DFT results

formula, space group, method, result
Cs2LaPuO6, Fm-3m, DFT (r2SCAN), volume 17.8 Å3/atom
AlW2MoO8, P2/c, r2SCAN+U, ΔE_hull 66 meV atom⁻¹; density 7.91 g/cc